## ordered Hf0.5Zr0.5NbSi (I4mm)
DFT (PBEsol) results
DOS within ~0.4 eV of EF: 0.480 states/eV per atom

## Mg2LaPt (Cmcm), lithium replacing magnesium, 1/12 substitution
r2SCAN meta-GGA results
DOS within ~0.4 eV of EF: 0.546 states/eV per atom